{"compound": "(1 1 1)-oriented SnCa3Se4 surface", "space_group": "P4/mmm, tetragonal", "method": "r2SCAN+rVV10", "surface energy [J m-2]": 0.55}
{"compound": "CsMgAlF6", "space_group": "Imma", "system": "(110) surface", "method": "r2SCAN+rVV10", "surface energy [J m-2]": 0.87}
{"compound": "(1 0 0)-oriented Na3SbTe3 surface", "space_group": "P213, cubic", "system": "differently terminated", "method": "r2SCAN+rVV10", "surface energy [J m-2]": 0.39}
{"compound": "RbPt5Ge2", "space_group": "P4/mmm", "system": "(001) surface", "method": "r2SCAN", "surface energy [J m-2]": 0.34}